Calculated properties

| Formula | System | Functional | Remark | Result |
|---|---|---|---|---|
| SiH4* → SiH3* + H* on Mo(110) precovered with 7.1 F/nm² | 1.12 nm² cell | harmonic transition-state theory on RPBE//rev-vdW-DF2 | the layer rearranges into a higher form than its reference, and a lower one may exist; an adsorbed state may be short-lived | log10 of the backward rate constant in s⁻¹ (300 °C, per site at unit coverages) 10.2 |
| the reaction RuH(PF2)2(PF3)2* → RuH(PF2)2(PF3)* + PF3* on Ru(0001) | - | harmonic transition-state theory on optB88-vdW//rev-vdW-DF2 | the same calculation in rev-vdW-DF2 missed its lab check on barriers; the barrier may be far too high, as the path may not begin at the reactant's lowest pose; the path may not begin at the reactant's pose | log10 of the backward rate constant in s⁻¹ (300 °C, per site at unit coverages) 4.4 |
| reaction cyclo[CH(SiI3)CHCHCHCH]* → cyclo[CH(SiI2)CHCHCHCH]* + I* on Si-terminated hexagonal MoSi2(10-11) | - | harmonic transition-state theory on rev-vdW-DF2 | this method missed its lab check on barriers; the surface itself rearranges | log10 of the backward rate constant in s⁻¹ (300 °C, per site at unit coverages) -2.0 |
| step BH3* + Cl* → BH2* + HCl* on Rh(111) with a preadsorbed Cl coverage of 4.0 nm⁻² | 1.01 nm² cell | harmonic transition-state theory on optB88-vdW//rev-vdW-DF2 | the same calculation in rev-vdW-DF2 missed its lab check on clean surfaces' barriers; an adsorbed state may be short-lived; only an estimate, as no saddle converged | log10 of the backward rate constant in s⁻¹ (300 °C, per site at unit coverages) 12.1 |
| the reaction NiF2* → NiF* + F* on Ni-terminated δ-Ni2Si(100) (axes b < a < c) | - | harmonic transition-state theory on rev-vdW-DF2 | this method missed its lab check on barriers; no saddle, as the path falls straight to the products | log10 of the backward rate constant in s⁻¹ (300 °C, per site at unit coverages) 6.6 |
| dissociation of I from adsorbed SiI3OC(CH3)(CHC(CH3)(O)), leaving SiI2OC(CH3)(CHC(CH3)(O))* with I* also adsorbed, on the Si-terminated (111) facet of CoSi2 | - | harmonic transition-state theory on optB88-vdW//rev-vdW-DF2 | the same calculation in rev-vdW-DF2 missed its lab check on barriers | log10 of the backward rate constant in s⁻¹ (300 °C, per site at unit coverages) -4.0; log10 of the reaction probability per collision from the gas (300 °C) 0.0 |
| SiBr3CH3* → SiBr3* + CH3* on TiSi2(021) (C49, Si-term., a < c < b) | - | harmonic transition-state theory on RPBE//rev-vdW-DF2 | - | log10 of the backward rate constant in s⁻¹ (300 °C, per site at unit coverages) -4.0; log10 of the reaction probability per collision from the gas (300 °C) -21.4 |
| AlH3Cl* + TiCl3* ⟶ TiHCl3* + AlH2Cl* step at the Al-terminated γ-TiAl (110) slab | - | harmonic transition-state theory on RPBE//rev-vdW-DF2 | a bond is so stretched that an adsorbate may be little more than its pieces | log10 of the backward rate constant in s⁻¹ (300 °C, per site at unit coverages) 10.0 |
| the reaction Co(iPr-amd)2* → Co(iPr-amd)* + iPr-amd* on Co/Si-terminated CoSi(100) | iPr-amd: N,N'-diisopropylacetamidinate | harmonic transition-state theory on rev-vdW-DF2 | this method missed its lab check on barriers; the barrier may be far too high, as the path may not begin at the reactant's lowest pose; only an estimate, as no saddle converged | log10 of the backward rate constant in s⁻¹ (300 °C, per site at unit coverages) -7.9; log10 of the reaction probability per collision from the gas (300 °C) 0.0 |
| CH2NH* dissociation to CH2* + NH* on Si-terminated WSi2(112) (tetragonal phase) | - | harmonic transition-state theory on rev-vdW-DF2 | this method missed its lab check on barriers; the surface itself rearranges | log10 of the backward rate constant in s⁻¹ (300 °C, per site at unit coverages) -3.2 |
| the reaction SiI3N(CH3)2* → SiI2N(CH3)2* + I* on Si-terminated TaSi2(10-12) | - | harmonic transition-state theory on rev-vdW-DF2 | this method missed its lab check on barriers; the surface itself rearranges | log10 of the backward rate constant in s⁻¹ (300 °C, per site at unit coverages) -3.7 |
| SiH3SiH2SiH2(a) → SiH3SiH2(a) + SiH2(a) at the Si-terminated Mo5Si3(110) surface | - | harmonic transition-state theory on rev-vdW-DF2 | this method missed its lab check on barriers | log10 of the backward rate constant in s⁻¹ (300 °C, per site at unit coverages) 3.5 |
| adsorbed NH3 + adsorbed Cl → adsorbed NH2 + adsorbed HCl on Al-terminated θ-CuAl2(001) | - | harmonic transition-state theory on optB88-vdW//rev-vdW-DF2 | the same calculation in rev-vdW-DF2 missed its lab check on barriers | log10 of the backward rate constant in s⁻¹ (300 °C, per site at unit coverages) 7.7 |
| the reaction CoH(PF3)2* → CoH(PF3)* + PF3* on Al/Co-terminated CoAl(110) | - | harmonic transition-state theory on RPBE//rev-vdW-DF2 | a ligand is bound by another atom than usual; the program warned about an electronic state; no saddle, as the path falls straight to the products | log10 of the backward rate constant in s⁻¹ (300 °C, per site at unit coverages) 8.6 |
| the reaction SiI3N(CH3)2* → N(CH3)2* + SiI3* on Si-terminated TiSi(210) (axes b < c < a) | - | harmonic transition-state theory on optB88-vdW//rev-vdW-DF2 | the same calculation in rev-vdW-DF2 missed its lab check on barriers; an adsorbate has partly split; only an estimate, as no saddle converged; further bonds break past the saddle | log10 of the backward rate constant in s⁻¹ (300 °C, per site at unit coverages) -3.3 |